First-principles data

With GGA-PBEsol, we obtain for S in place of W at the WSi<sub>2</sub>(110) (tetragonal) / TaN(0001) (WC-type, Ta-terminated) coincidence interface (one solute per 0.71 nm² of interface, lattice-matched at 4:9 surface cells with a 0.2° twist, mismatch strain of 3.1% and 2.3% taken up by TaN) (remark: not checked against measurements; an idealized interface, with no sites tried inside the TaN; the solute relaxes over 1 Å off that site) a solute segregation energy to the energetically preferred site from a substitutional site in bulk WSi<sub>2</sub> (negative if bound) of -3.11 eV.